Calculated properties

With AMSET without the carriers' screening of phonons (r2SCAN's bands fitted to HSE06's, with spin-orbit coupling), we obtain for Au3NbTe4 in Fmm2 an AMSET-calculated electron mobility μ_e at 900 K of 36 cm²/(V s), a (S²σ)_max (n-type, T = 900 K, AMSET) of 20.7 μW/(cm K²), a thermoelectric power from AMSET for 10¹⁹ electrons/cm³ at 900 K of -426 μV/K, a zT_max (n-type, 900 K, assumed κ_lat) of 1.26, an AMSET-calculated n-type mobility at 900 K along the axis with the second-highest mobility of 42 cm²/(V s) and a 1/τ_POP (electrons, pure crystal, 900 K) of 45.7 per ps.